[r2SCAN] PbSe2 (space group Pa-3), (110) surface, 7.6 Å film: surface formation energy = 0.33 J/m2
[MACE-MPA-0 (machine-learned potential)] Sc5RhAg4 (space group P4/mmm) (remark: without LO-TO splitting): top zone-centre optical mode = 198 1/cm
[EAM (force field)] Ta5Mo4Ni (space group P4/mmm) (remark: without LO-TO splitting): top zone-centre optical mode = 212 1/cm
[r²SCAN+SOC] Mg2PdBi (space group P4/mmm), neutral Pd vacancy, 32-atom cell, from the pure elements (remark: doubtful: it includes the strain energy of another functional's geometry): defect formation energy = 1.46 eV
[mBEEF] BaCrS2 (space group P4/nmm), La_Ba, substitution level 1/8 (remark: doubtful: it includes the strain energy of another functional's geometry): substitution energy E_sub = 0.45 eV
[rVV10] ScI3 (space group R-3): cell volume per atom = 37.9 Å³ per atom
[HSE06] NbW3S2Se6 (space group Imm2), neutral W vacancy (next to 6 Se), 24-atom cell: density of states within about 0.4 eV of the Fermi energy = 0.304 states/eV per atom
[MEAM (force field)] Co5Cu2 (space group R-3m): K0 = 194 GPa
[r2SCAN] MgHfZrZn (space group P4mm), Ta_Hf, substitution level 1/8: substitution energy E_sub = 0.63 eV
[HSE06] NaLiZnO2 (space group C2/m), (100) facet, 21.1 Å slab: surface formation energy = 0.48 J/m2
[r²SCAN+SOC] Sr2PdAg3Sb4 (space group P-4m2), Vac_Pd^{×}, 40 atoms per supercell: density of states within about 0.4 eV of the Fermi energy = 0.379 states/eV per atom
[WC] SnGe3C2 (space group P3m1), Ge_i^{×}, supercell size: 24 atoms, reference: pure elements (remark: doubtful: it includes the strain energy of another functional's geometry): defect formation energy = 3.21 eV